Within GGA-PBEsol, gallium vanadate (GaVO4) [Cmcm, #63] is found to have a V/N of 11.5 Å³/atom. IrAgCuAl [F-43m, #216] was studied in LDA (remark: without LO-TO splitting), where its maximum zone-center phonon frequency (no LO-TO splitting) equals 291 cm⁻¹. HfZrCo2Zn [Imm2, #44] (+2.25% [010] uniaxial strain, lateral dimensions fixed) was studied in LDA, where its near-Fermi-level density of states (DOS, window half-width ≈ 0.2 eV) equals 0.899 states/eV per atom. MgAl2GeN4 [I-4, #82] was studied in r²SCAN, where its V/N equals 11.0 Å³/atom. BaCaC2O6 [P21/m, #11] was studied in HSE, where its E_f equals -2.37 eV per atom. Ru2AlSi [Fm-3m, #225] (uniaxial [110] strain of -0.5%) was studied in PBEsol+DMFT, where its long-time d-shell moment in the paramagnet (maximum over sites) equals 0.056 μ_B, its maximum short-time (τ = 0) d-shell moment equals 1.375 μ_B and its quasiparticle mass enhancement equals 1.120. Within RPA@r2SCAN, KGeP [R3m, #160] is found to have an E_f of -0.36 eV per atom. Within PET-OMAD-S (machine-learned potential), Mo5NbRh2 [P-4m2, #115] is found to have an incompressibility of 247 GPa.